## HfZr2O (No. 52), neutral Hf vacancy defect (VHf), 32-atom supercell, referenced to the pure elements
LDA results
remark: doubtful: it includes the strain energy of another functional's geometry
defect formation energy: 3.26 eV

## Ag3Bi3ZrS8 (No. 166), neutral Ag-on-S antisite (AgS) (5-fold site), 30-atom supercell, referenced to the pure elements
LDA results
remark: doubtful: it includes the strain energy of another functional's geometry
defect formation energy: 2.40 eV

## Sr2YS3 (No. 164), neutral S vacancy defect (VS) (next to 6 Sr), 24-atom supercell, referenced to the pure elements
GGA-PBEsol results
defect formation energy: 4.70 eV

## Mg5GaSn (No. 123), neutral Ga-on-Sn antisite (GaSn), 28-atom supercell, referenced to the pure elements
r2SCAN+rVV10 results
defect formation energy: 0.25 eV

## Nb14RuPt (No. 65), neutral interstitial H (H_i), 32-atom supercell, referenced to the pure elements
PET-MAD-S 1.6 (machine-learned potential) results
defect formation energy: -0.49 eV

## Ti2AlC (No. 166), neutral interstitial N (N_i), 28-atom supercell, referenced to the pure elements
r2SCAN+rVV10 results
defect formation energy: -1.38 eV

## Li4Ca3Si2N6 (C2/m), neutral Ca vacancy (12-fold site), 30-atom cell, from the pure elements
HSE results
remark: doubtful: it includes the strain energy of another functional's geometry
defect formation energy: 5.14 eV

## Ti6Al2O (No. 225), neutral O vacancy defect (VO), 36-atom supercell, referenced to the pure elements
HSE results
remark: doubtful: it includes the strain energy of another functional's geometry
defect formation energy: 6.08 eV

## NbPtCu4 (No. 216), neutral Cu vacancy defect (VCu), 24-atom supercell, referenced to the pure elements
GGA-PBEsol results
defect formation energy: 0.79 eV

## La2Rh3PtP4 (C222), neutral Pt-on-Rh antisite (4-fold site), 30-atom cell, from the pure elements
r²SCAN results
defect formation energy: 0.06 eV

## Ti5Ru8Al3 (No. 10), neutral Ti vacancy defect (VTi) (next to 1 Al, 8 Ru and 5 Ti), 32-atom supercell, referenced to the pure elements
r²SCAN results
defect formation energy: 5.24 eV

## Cr2TiO4 (No. 70), neutral Cr-on-Ti antisite (CrTi), 28-atom supercell, referenced to the pure elements
r²SCAN results
defect formation energy: 3.75 eV

## CaIrAl4Si2 (No. 123), neutral Ir-on-Al antisite (IrAl), 32-atom supercell, referenced to the pure elements
optB88-vdW results
remark: doubtful: it includes the strain energy of another functional's geometry
defect formation energy: 0.03 eV

## PbPoMnO6 (P312), neutral Pb interstitial, 27-atom cell, from the pure elements
HSE results
remark: doubtful: it includes the strain energy of another functional's geometry
defect formation energy: 0.18 eV

## CaMg5Sc4 (No. 123), neutral Sc vacancy defect (VSc) (next to 8 Mg and 6 Sc), 40-atom supercell, referenced to the pure elements
GGA-PBEsol results
defect formation energy: 1.49 eV

## Ga2AlPSb2 (No. 1), neutral Al-on-Ga antisite (AlGa) (site 2 of 4), 36-atom supercell, referenced to the pure elements
HSE results
remark: doubtful: it includes the strain energy of another functional's geometry
defect formation energy: -0.25 eV

## ZrMo2Se4Te2, neutral Te vacancy defect (VTe) (next to 1 Mo and 2 Zr) in a sheet, 27-atom supercell, referenced to the pure elements
MACE-MPA-0 (machine-learned potential) results
defect formation energy: 1.56 eV

## Co2Pt (No. 62), neutral Co vacancy defect (VCo) (site 2 of 2), 24-atom supercell, Co-rich conditions
SOGGA11 results
remark: doubtful: it includes the strain energy of another functional's geometry
defect formation energy: 1.47 eV

## In4GaAlP6 (No. 156), neutral P vacancy defect (VP) (site 2 of 6), 48-atom supercell, referenced to the pure elements
MS-B86bl results
remark: doubtful: it includes the strain energy of another functional's geometry
defect formation energy: 2.26 eV

## ZrMoCN (No. 143), neutral Mo-on-Zr antisite (MoZr) (3-fold site), 36-atom supercell, referenced to the pure elements
TPSS results
remark: doubtful: it includes the strain energy of another functional's geometry
defect formation energy: 1.04 eV

## Nb6O (No. 12), neutral O vacancy defect (VO), 28-atom supercell, Nb-rich conditions
GGA-PBEsol results
defect formation energy: 0.38 eV

## Hf6MnSn2 (No. 189), neutral Hf vacancy defect (VHf) (13-fold site), 27-atom supercell, referenced to the pure elements
MACE-MPA-0 (machine-learned potential) results
remark: doubtful: it relaxed to a cell whose proportions differ from the given one's by over 8%
defect formation energy: 2.20 eV

## ZrTi2PdO (No. 140), neutral Zr-on-Ti antisite (ZrTi), 30-atom supercell, referenced to the pure elements
GGA-PBEsol results
defect formation energy: 0.37 eV

## Rh3Cu5 (R-3m), neutral Rh vacancy, 32-atom cell, Rh-rich
PET-OMAD-S (machine-learned potential) results
defect formation energy: 1.33 eV